Simulation summary

CaMg$_{3}$Au$_{4}$ (P4/mmm, #123)
functional: DFT (r2SCAN)
interband ε2 (3 eV): 2.2
interband ε2 (5 eV): 3.6